First-principles data

Task: estimate the HSE06 (relaxed in HSE06) + transition-state theory with r2SCAN prefactors result for H at an interstitial site in amorphous In-Ga-Zn oxide (In:Ga:Zn = 1:4:1 at. ratio) (174-atom cell, configuration 6) (remark: a learned potential made the glass; the activation energy is too high, to judge by measurements).
Answer: log₁₀(D / cm² s⁻¹) in charge state +1 at 100 °C -19.3, log₁₀(D / cm² s⁻¹) in charge state +1 at 200 °C -15.4, log₁₀(D / cm² s⁻¹) in charge state +1 at 300 °C -12.9 and log₁₀(D / cm² s⁻¹) in charge state +1 at 400 °C -11.1

Q: What does PBEsol on HSE06 geometries give for a Mg–Zn defect pair (Mg<sub>Ga</sub>–Zn<sub>Ga</sub>) in monoclinic Ga<sub>2</sub>O<sub>3</sub> (charge 0, spin 1, on the Ga site with 4 O at a mean 1.84 Å and the Ga site with 6 O at a mean 2.00 Å, about C1 symmetry, nucleus: O with 1 Ga at 1.89 Å, 1 Zn at 1.98 Å and 1 Mg at 2.07 Å, with the most spin) (remark: the ground state is unsure)?
A: The ¹⁷O Fermi contact term is -15.2 MHz, the anisotropic ¹⁷O hyperfine coupling constant b (A∥ = a + 2b) is -44.3 MHz, the ¹⁷O C<sub>Q</sub> is -6.98 MHz and the atomic spin population (Voronoi partitioning) is 0.583 electrons.

Q: What does PBEsol on HSE06 geometries give for a Si–vacancy defect pair (Si<sub>La</sub>–V<sub>O</sub>) in A-type La<sub>2</sub>O<sub>3</sub> (charge 0, spin 1/2, on the O site with 4 La at a mean 2.39 Å, about Cs symmetry, nucleus: La with 6 O at 2.38 to 2.76 Å, with the most spin, mean of 2 alike) (remark: this charge is never the stable one)?
A: The atomic spin population (Voronoi partitioning) is 0.169 electrons.

Task: estimate the ωB97M-V/SMD//B3LYP-D4 result for the first intermediate in the aqueous cleavage of the Sn-O bond of SnF3-OSn(OH)3 (a cluster model of SnO2) by H2O2 (keeping its O-O bond) (3 further explicit waters, etchant at 1 mol/L, a path on which the metal first binds the new group; at this point: with the bond whole and a new group other than water on the metal).
Answer: Sn-O WBO (bond to leaving group) 0.61, partial charge on the central Sn from IAO population analysis 2.04 e and IAO partial charge of the leaving oxygen atom -1.05 e

Q: What does HISS give for missing O atom near the interface of a HfO<sub>2</sub> film on Ge(001) (0.4 Å into the amorphous HfO2 from interface 1, the upper (001) face of Ge against HfO2, at a site bonded to 2 Ge + 1 Hf) (remark: one site in one model; a nearby site is lower; a lower state of another sort isn't counted; includes a wider rearrangement of the stack; the carrier is trapped on other atoms nearby; a lower structure may be missing; a broken-symmetry spin state; the same calculation in HSE06 missed its lab check)?
A: The Hubbard U of the defect level, U_eff, with q = +1 as the middle charge state is -0.40 eV.

Task: estimate the r2SCAN+rVV10//rev-vdW-DF2 result for the sublimation 1/2 In2(NHtBu)2(NMe2)4(s) → InC8H22N3(g) (hypothetical P21/c molecular crystal with 2 formula units in the primitive cell, packing taken from the Al analog) (remark: the same calculation in rev-vdW-DF2 missed its lab check on differences between like compounds; the real compound may be bridged, and far less volatile).
Answer: magnitude of the static lattice energy (vibrations neglected) 190.0 kJ/mol and latent heat of sublimation at 298 K, estimated by subtracting 2RT from the static energy 185.1 kJ/mol

Q: What does G0W0@ωB97X-D3(BJ)//ωB97X-D3(BJ) give for gaseous Hf(NH2)(NMe2)3 (name: amidotris(dimethylamido)hafnium) (remark: not checked against measurements)?
A: The BE of occupied level 13 (levels counted from the highest, degeneracies grouped) is 15.4 eV, the BE of occupied level 14 (levels counted from the highest, degeneracies grouped) is 15.8 eV, the BE of occupied level 15 (levels counted from the highest, degeneracies grouped) is 19.6 eV, the BE of occupied level 16 (levels counted from the highest, degeneracies grouped) is 22.6 eV, the BE of occupied level 17 (levels counted from the highest, degeneracies grouped) is 25.0 eV and the BE of occupied level 18 (levels counted from the highest, degeneracies grouped) is 26.8 eV.

Q: What does optB88-vdW//rev-vdW-DF2 give for nickel–CH<sub>3</sub>N(CH<sub>3</sub>)CH<sub>2</sub>C(CH<sub>3</sub>)O fragment on the Al-terminated NiAl(100) surface (remark: the same calculation in rev-vdW-DF2 missed its lab check)?
A: The formation energy referenced to solid Ni and gas-phase CH<sub>4</sub>, H<sub>2</sub>O, NH<sub>3</sub> and H<sub>2</sub> is 1.96 eV.

Q: What does HSE06 give for an O dangling bond (backed by one Si) with added H near the interface of SiO2 on Si(001) under 1.5% biaxial tension (in the amorphous SiO<sub>2</sub>, 5.4 Å away from interface 1) (remark: one site in one model; a lower structure may be missing; this method missed its lab check)?
A: The E<sub>b</sub>(H) at constant q = 0 (vs. free H atom, E<sub>b</sub> > 0 means bound) is 5.39 eV, the binding energy relative to an isolated H atom with the Fermi level at the Si valence band maximum (positive = bound) is 5.21 eV, the E<sub>b</sub> vs. free H atom (E<sub>F</sub> at Si midgap, positive if bound) is 4.77 eV and the energy gained on binding a free hydrogen atom when the Fermi level lies at the conduction band minimum of silicon is 4.33 eV.

Q: What does LAK ΔSCF on r2SCAN geometries give for a Hf atom (bonded to 4 O at 2.04 to 2.17 Å, 1 C at 2.07 Å and 1 N at 2.32 Å; bonded to the added C; 2.3 Å into the monoclinic HfO2(010) from the electrode's outer plane) at interstitial C (2.1 Å into the monoclinic HfO2(010) from the electrode's outer plane) in a stack of TiN(001)–monoclinic HfO<sub>2</sub>(010)–TiN(001) sandwich structure (remark: atoms' shifts narrowly missed their lab check; one small model of the interface; the stack has a lower, rebuilt form; includes a wider rearrangement of the stack; atoms move off their sites; without the defect, a final state screened by an electron from the metal, up to 1 eV under the poorly screened one; the frozen core made Hf's shifts 21% too large in test molecules)?
A: The E<sub>B</sub>(Hf 4f, with defect) − E<sub>B</sub>(Hf 4f, same atom without defect) is -0.41 eV.

Q: What does HSE06-D3(BJ)//r2SCAN+rVV10 with a CCSD(T) cluster correction give for the etch step (*O)2Si(OH)2 + H2O(g) + H2O(g) → (*O)Si(OH)3 + *OH + H2O(g) (H2O breaking the Si-O back bond, with a second H2O as the proton's relay; once the site has reacted with 1 H2O) on α-quartz SiO2(10-10) with 7.6 vicinal silanols per nm² (1.31 nm² cell) (remark: r2SCAN+rVV10 missed its lab check on barriers; a higher saddle may lie on the way)?
A: The activation energy E<sub>a</sub> with respect to the adsorbed reactant state is 1.94 eV, the transition state energy E<sub>TS</sub> referenced to the free reactants is 0.65 eV and the reverse activation energy relative to the adsorbed products is 0.76 eV.

Task: estimate the HSE06 on r2SCAN geometries result for an H atom (neighbours Zn at 1.63 Å (which has 3 O), Zn at 1.65 Å (3 O); nearest O at 2.75 and 2.83 Å) at an O vacancy holding one H (charge -1; as H on metal; the missing O was bonded to 4 Zn; nearest metals Zn at 1.9 Å, Zn at 2.0 Å, Zn at 2.1 Å, Zn at 2.2 Å and Zn at 3.4 Å) in amorphous Ga-Zn oxide (Ga:Zn = 1:5) (remark: such values missed their lab check, which had only other elements; a learned potential made the glass; it may ionize in a larger cell; metals trap two of the electrons, and in HSE06 such forms are almost never as stable as charge +1).
Answer: ²H quadrupolar coupling constant (C_Q) 0.084 MHz and electric field gradient asymmetry parameter 0.25

Task: estimate the harmonic transition-state theory on r2SCAN+rVV10//rev-vdW-DF2 result for the dissociation of SiCl<sub>2</sub>N(C(CH<sub>3</sub>)(NCH<sub>3</sub>))(CH<sub>3</sub>)* into Me-amd* and SiCl<sub>2</sub>* on Co/Si-terminated CoSi<sub>2</sub>(110) (Me-amd: N,N'-dimethylacetamidinate) (remark: the same calculation in rev-vdW-DF2 missed its lab check on barriers).
Answer: log10 of the forward rate coefficient in s⁻¹ at 200 °C 8.6, log10 of the forward rate coefficient in s⁻¹ at 300 °C 9.6, log10 of the forward rate coefficient in s⁻¹ at 400 °C 10.2 and log10(k<sub>rev</sub>/s⁻¹) at 300 °C, per site at unit coverages 8.5

Q: What does HSE06 ΔSCF on r2SCAN+rVV10 geometries give for a surface O atom (bonded to 2 Hf, and to Zr of the adsorbate; 0.7 Å below the adsorbate-free surface's top heavy atom) beside the adsorbed product of the step O-H* + O-Zr(NMe2)3* → (O)2Zr(NMe2)2* + HNMe2 (earlier: Zr(NMe2)4 binds at O-H and loses NMe2 as HNMe2) on hydroxylated monoclinic HfO2(-111), with 2.3 terminal OH and 2.3 bridging OH per nm² (coverage 0.76 per nm²) (remark: its lab check passed, but had no case like this; the product may have lower forms)?
A: The BE(O 1s) relative to E<sub>vac</sub> of the surface prior to adsorption (single-line experimental calibration) is 534.74 eV and the O 1s binding energy shift relative to the substrate peak is -0.45 eV.

Task: estimate the PBEsol ΔSCF on r2SCAN+rVV10 geometries result for a C atom (in C5H7O2; bonded to 3 H and C; one of 2 alike) of reacted acetylacetone (enol) (split into C5H7O2 (on In) and H (on O)) on In<sub>2</sub>O<sub>3</sub>(111) (bixbyite, clean surface) (coverage 0.56 × 10¹⁴ cm⁻²) (remark: not checked against measurements; other products may be lower).
Answer: C 1s binding energy shift referenced to gas-phase 2,4-pentanedione (C bonded to 3 H and C), mean over 2 such atoms -0.86 eV

Task: estimate the harmonic transition-state theory on r2SCAN+rVV10//rev-vdW-DF2 result for the reaction SiH2Cl2* → SiHCl2* + H* on Ni/Si-terminated NiSi(111) precovered with 1.3 iPr-amd per nm² (1.54 nm² cell, iPr-amd: N,N'-diisopropylacetamidinate) (remark: the same calculation in rev-vdW-DF2 missed its lab check on clean surfaces' barriers; the saddle is mainly another motion than the bond's breaking).
Answer: log10 of the forward rate coefficient in s⁻¹ at 200 °C 9.8, log10 of the forward rate coefficient in s⁻¹ at 300 °C 10.1, log10 of the forward rate coefficient in s⁻¹ at 400 °C 10.3, log10(k<sub>rev</sub>/s⁻¹) at 300 °C, per site at unit coverages -0.5 and log10 of the probability of reaction per impinging gas molecule at 300 °C, provided the layer does not block it -1.3